compound, symmetry, case, method, density of states within about 0.4 eV of the Fermi level [states/eV per atom]
MgCuP, P63/mmc, "Ga substituting for Mg, 5.56% Ga", PBEsol, 0.111